La2Hg in P6_3/mmc, #194 by DFT (r2SCAN) → heat of formation -0.38 eV/atom